First-principles data

formula, system, functional, remark, (-1/-3) charge transition level above the VBM of amorphous Si₃N₄ [eV]
near-interface N vacancy in SiO₂/Si₃N₄, "at a depth of 3.1 Å in amorphous Si₃N₄ from interface 1, 3-fold coordinated by Si", HISS, one site in one model; not converged with the cell's size; the same calculation in HSE06 missed its lab check, 3.94